dicopper oxide (Cu₂O) (Pn-3m), zinc dopant on a copper site paired with a zinc dopant on a copper site (ZnCu–ZnCu), charge 0, atom: Zn with 2 O at 1.96 Å and 1 Zn at 2.34 Å, part of the defect | r2SCAN | ground-state partial charge on zinc from Bader analysis: 0.69 e
osmium (Os) (P6₃/mmc), substitutional zinc (ZnOs) | r2SCAN | QTAIM atomic charge q(Zn): 0.49 e | Zn magnetic moment: 0 μB | relaxation volume ΔV_rel: 0.0 Å^3 | minimum Zn-Os distance: 2.70 Å
fluorinated ZnO(10-10) surface of wurtzite, 11.9 F per nm², surface Zn atom (bonded to 3 F and O, and to Cl of the adsorbate; 1.4 Å below the adsorbate-free surface's top heavy atom) beside reacted AlCl3 (split into AlCl2 (on F and O) and Cl (on Zn)), coverage 0.75 per nm² | r2SCAN on r2SCAN+rVV10 geometries (remark: the surface is metastable, as it has a lower form; other products may be lower) | Bader effective charge of zinc in the ground state: 1.38 e | Bader charge on core-ionised Zn, counting the hole's positive charge: 1.97 e
bare (0001)-oriented ruthenium surface, Zn atom (bonded to 2 C, and to 2 Ru of the surface) of intact adsorbed ZnMe2, coverage 0.99 per nm² | r2SCAN on r2SCAN+rVV10 geometries (remark: at best metastable, as a reacted form is lower) | Bader effective charge of zinc in the ground state: 0.67 e | Bader charge on core-ionised Zn, counting the hole's positive charge: 1.05 e | increase in the adsorbate's Bader electron population with the core hole (an overestimate of the charge transfer): 0.67
amorphous HfO2 with 6.7 F per nm², Zn atom (bonded to 2 C, and to Hf of the surface) of intact adsorbed ZnEt2, coverage 0.84 per nm² | r2SCAN on r2SCAN+rVV10 geometries (remark: one small patch, and a learned potential made the glass; the surface is metastable, as it has a lower form; a bond of the surface opens) | Bader effective charge of zinc in the ground state: 0.89 e | Bader charge on core-ionised Zn, counting the hole's positive charge: 1.42 e | increase in the adsorbate's Bader electron population with the core hole (an overestimate of the charge transfer): 0.19
hafnium diboride (HfB₂) (P6/mmm), zinc dopant on a hafnium site (ZnHf) | r2SCAN | QTAIM atomic charge q(Zn): 0.89 e | Zn magnetic moment: 0 μB | relaxation volume ΔV_rel: -1.5 Å^3 | minimum Zn-B distance: 2.50 Å | minimum Zn-Hf distance: 3.11 Å
zinc(II) selenide (ZnSe), lithium dopant on a zinc site paired with a selenium vacancy defect (LiZn–VSe), charge -1, atom: Zn with 3 Se at 2.52 to 2.60 Å and 2 Zn at 2.97 to 2.98 Å, 1.9 Å from the defect | r2SCAN (remark: the vacancy's electrons may be shared out unevenly) | ground-state partial charge on zinc from Bader analysis: 0.52 e | Zn Bader charge variation ΔQ with respect to the perfect lattice: -0.28 e
Nb₄N₃ (niobium nitride) (I4/mmm), zinc dopant on a nitrogen site (ZnN), the lowest of the inequivalent sites | r2SCAN | QTAIM atomic charge q(Zn): -1.05 e | Zn magnetic moment: 0 μB | relaxation volume ΔV_rel: 11.9 Å^3 | minimum Zn-Nb distance: 2.39 Å